AbC CaB-stacked PtSSe on SnS2, with PtSSe ordered Se-Pt-S from the bottom, stacking listed bottom to top, anions in uppercase, layers strained to a common in-plane lattice constant; HSE06-D3(BJ) on r²SCAN+rVV10 geometries (remark: not checked against measurements; sensitive to the layer spacing, which this method didn't relax); ΔE_stack vs. AbC AbC 132.75 meV per unit cell